The V_Ir–He complex in iridium dioxide (space group P4_2/mnm) was studied in r²SCAN (remark: not checked against measurements), where its common logarithm of the vacancy content per matrix atom that puts half of the He in He–vacancy complexes at 100 °C equals -14.3, its common logarithm of the vacancy content per matrix atom that puts half of the He in He–vacancy complexes at 400 °C equals -8.0 and its common logarithm of the vacancy content per matrix atom that puts half of the He in He–vacancy complexes at 800 °C equals -5.1.

Vacancy-trapped helium in tantalum metal (space group P4_2/mnm) (lowest in energy of the symmetry-distinct Ta sites) was studied in r2SCAN+rVV10 on rescaled r2SCAN geometries (remark: not checked against measurements), where its common logarithm of the vacancy content per matrix atom that puts half of the He in He–vacancy complexes at 100 °C equals -20.5, its common logarithm of the vacancy content per matrix atom that puts half of the He in He–vacancy complexes at 400 °C equals -11.5 and its common logarithm of the vacancy content per matrix atom that puts half of the He in He–vacancy complexes at 800 °C equals -7.4.

The V_Si–He complex in dinickel silicide (space group Pnma) was studied in RPBE on rescaled r2SCAN geometries (remark: not checked against measurements), where its common logarithm of the vacancy content per matrix atom that puts half of the He in He–vacancy complexes at 100 °C equals -34.6, its common logarithm of the vacancy content per matrix atom that puts half of the He in He–vacancy complexes at 400 °C equals -19.6 and its common logarithm of the vacancy content per matrix atom that puts half of the He in He–vacancy complexes at 800 °C equals -12.6.

The V_Al–He complex in Ti2AlC (space group P6_3/mmc) was studied in RPBE on rescaled r2SCAN geometries (remark: not checked against measurements), where its common logarithm of the vacancy content per matrix atom that puts half of the He in He–vacancy complexes at 100 °C equals -24.6, its common logarithm of the vacancy content per matrix atom that puts half of the He in He–vacancy complexes at 400 °C equals -14.0 and its common logarithm of the vacancy content per matrix atom that puts half of the He in He–vacancy complexes at 800 °C equals -9.1.